Calculated properties

Crystal, Symmetry, System, Method, Remark, Result
Ho2 Pd1 Zn1, P4/mmm, "(110) surface, slab thickness = 5.0 Å", PBEsol, -, density of states N(E) averaged over approximately EF ± 0.2 eV 2.401 states/eV per atom; electron spin polarization in an energy window around EF -69.32 %; largest single-site spin moment (m_max) 3.466 μB
In1 La1 Zn2, Pmma, "(001) surface, slab thickness = 7.7 Å", HSE06, doubtful, density of states N(E) averaged over approximately EF ± 0.2 eV 0.586 states/eV per atom
Pu, Fddd, "(001) surface, 10.5 Å film", PBEsol, -, density of states N(E) averaged over approximately EF ± 0.2 eV 2.836 states/eV per atom
Ge2 Ta3, P4/mbm, "(100) surface, slab thickness = 13.6 Å", HSE03, -, density of states N(E) averaged over approximately EF ± 0.2 eV 0.368 states/eV per atom
Rh1 Sn4, I41/acd, "(001) surface, slab thickness = 5.8 Å", r²SCAN, -, density of states N(E) averaged over approximately EF ± 0.2 eV 0.507 states/eV per atom
ordered Hf0.5Zr0.5Ag, P4mm, "(110) surface, slab thickness = 7.3 Å", r²SCAN, -, density of states N(E) averaged over approximately EF ± 0.2 eV 0.836 states/eV per atom
Au1 In1 Sb2, P3m1, -, r2SCAN+D4, -, density of states N(E) averaged over approximately EF ± 0.2 eV 0.541 states/eV per atom; ⟨vF⟩ 6.417 10⁵ m/s
Ag3 Pt2, I4/mmm, -, WC, -, density of states N(E) averaged over approximately EF ± 0.2 eV 0.499 states/eV per atom